Formula & Symmetry & Theory & Cell volume per atom [A^3/atom] \\
\hline
monoclinic HgMg2S3 & No. 8 & DFT-r2SCAN & 23.8 \\